When a defect pair of a substitutional B impurity and a substitutional N impurity (B_Si–N_Si) in diamond cubic Si (charge -1, C3v symmetry, local vibrational mode: the 2nd highest of 2, 2-fold degenerate) is calculated with r2SCAN, the harmonic wavenumber is 670 cm-1, the harmonic wavenumber (64-site cell, one k-point) is 656 cm-1 and the harmonic wavenumber (¹⁵N in place of ¹⁴N at the defect's N) is 653 cm-1.
We ran PBEsol at r2SCAN's lattice on a defect pair of C at the Si position and a Si vacancy (C_Si–V_Si) in α-quartz SiO2 [P3_221, trigonal] (charge 0, C1 symmetry, local vibrational mode: the 3rd highest of 5, in a phonon gap) (remark: its lab check passed, but had no case like this; may depend on the cell's size and k-points) and found that its harmonic wavenumber is 913 cm-1.